Simulation summary

crystal, symmetry, system, method, remark, activation energy for diffusion with a frozen-in vacancy concentration [eV]
ScAl, Pm-3m, "Fe migration by the vacancy mechanism, on Sc's site, paired with a vacancy of Sc", r²SCAN, this method missed its lab check; may not be converged with the cell's size, 1.25
titanium carbide (TiC), "Fm-3m, cubic", "Fe diffusing by the vacancy mechanism, substituting for Ti, as a complex with a vacant Ti site", optB86b-vdW on r2SCAN geometries, the same calculation in r2SCAN missed its lab check; an upper bound; a lower path may be missing, 5.38
ditantalum nitride (Ta2N), "P-31m, trigonal", "Y diffusing by the vacancy mechanism, substituting for Ta, as a complex with a vacant Ta site", RPBE on r2SCAN geometries, the same calculation in r2SCAN missed its lab check, 3.41
Ni2Al3, P-3m1, "Li migration by the vacancy mechanism, on Al's site, paired with a vacancy of Al", r²SCAN, this method missed its lab check; an upper bound, 0.82